Calculated properties

## the gas-phase dissociative ionization e⁻ + B2Br4 → BBr2⁺ + BBr2 + 2 e⁻, parent molecule: diboron tetrabromide
ωB97M-V//ωB97X-D3(BJ) results
remark: not checked against measurements
0 K thermochemical threshold energy: 11.45 eV

## electron-impact dissociative attachment of TiCl(OH)3 gas forming Ti(OH)3 and Cl⁻
r2SCAN-D4//ωB97X-D3(BJ) results
remark: not checked against measurements
0 K thermochemical threshold energy: 0.93 eV

## gas-phase EI fragmentation H2NO + e⁻ → [NH2]⁺ + O + 2e⁻
PBE0-D3(BJ)//ωB97X-D3(BJ) results
remark: not checked against measurements
0 K thermochemical threshold energy: 15.05 eV

## gas-phase dissociative electron attachment e⁻ + InCl2(NMe3) → InCl(NMe3)⁻ + Cl
B2GP-PLYP-D3(BJ)//ωB97X-D3(BJ) results
remark: not checked against measurements
0 K thermochemical threshold energy: 2.21 eV

## gas-phase dissociative ionization e⁻ + Ga(NMe2)2 → Ga(NMe2)⁺ + NMe2 + 2 e⁻
PBE0-D3(BJ)//ωB97X-D3(BJ) results
remark: not checked against measurements
0 K thermochemical threshold energy: 8.29 eV

## the gas-phase dissociative ionization e⁻ + GaCl(OMe) → GaCl⁺ + OCH3 + 2 e⁻
r2SCAN-D4//ωB97X-D3(BJ) results
remark: not checked against measurements
0 K thermochemical threshold energy: 11.34 eV

## gas-phase dissociative ionization e⁻ + AlH3(OMe2) → AlH2(OMe2)⁺ + H + 2 e⁻
PBE0-D3(BJ)//ωB97X-D3(BJ) results
remark: not checked against measurements
0 K thermochemical threshold energy: 8.87 eV

## the gas-phase dissociative electron attachment e⁻ + Te(SiH3) → Te⁻ + SiH3
PBE0-D3(BJ)//ωB97X-D3(BJ) results
remark: not checked against measurements
0 K thermochemical threshold energy: 0.77 eV

## the gas-phase dissociative electron attachment e⁻ + LuI3 → LuI2⁻ + I
B2GP-PLYP-D3(BJ)//ωB97X-D3(BJ) results
remark: not checked against measurements
0 K thermochemical threshold energy: 1.94 eV

## gas-phase dissociative ionization e⁻ + Ru(allyl)Br(CO)2 → Ru(allyl)Br(CO) + CO⁺ + 2 e⁻
ωB97M-V//ωB97X-D3(BJ) results
remark: not checked against measurements
0 K thermochemical threshold energy: 15.35 eV

## electron-impact dissociative attachment of HNiPr2 gas forming NiPr2 and H⁻, parent molecule: diisopropylamine
ωB97M-V//ωB97X-D3(BJ) results
remark: not checked against measurements
0 K thermochemical threshold energy: 3.20 eV

## H⁻ + C2HF⁺ ion-pair channel of gas-phase CH2=CF under electron impact, parent molecule: 1-fluorovinyl radical
r2SCAN-D4//ωB97X-D3(BJ) results
remark: not checked against measurements
0 K thermochemical threshold energy: 12.63 eV